First-principles data

formula, system, functional, remark, "energy of the transition state less that on the clean surface, both relative to the gas [eV]"
dissociation of Ru(acac)3* into Ru(acac)2* and acac* on Ru(10-15) with 10.6 preadsorbed B atoms per nm², "1.69 nm² cell, acac: acetylacetonate", RPBE//rev-vdW-DF2, the surface itself rearranges; the search may have missed a lower arrangement of the layer; the clean surface was searched harder than the layer; DFT didn't follow the whole path; it binds differently on the clean surface, 1.19
the reaction N2O* → NO* + N* on Mo(110) precovered with 2.3 (EtCp) per nm², 1.75 nm² cell, optB88-vdW//rev-vdW-DF2, the same calculation in rev-vdW-DF2 missed its lab check on clean surfaces' barriers; the clean surface's cell may differ in width; the clean surface's value is doubtful, -0.29
reaction Rh(EtCp)(cod)* → Rh(cod)* + (EtCp)* on Rh(211) precovered with 1.1 (EtCp) per nm², "1.78 nm² cell, cod: 1,5-cyclooctadiene", optB88-vdW//rev-vdW-DF2, the same calculation in rev-vdW-DF2 missed its lab check on clean surfaces' barriers; the clean surface was searched harder than the layer, 0.25
HCOOH(ads) → COOH(ads) + H(ads) on MeCp-covered Ir(211) (1.6 MeCp/nm²), 1.82 nm² cell, RPBE//rev-vdW-DF2, the clean surface's cell may differ in width; the clean surface's value is doubtful, 0.13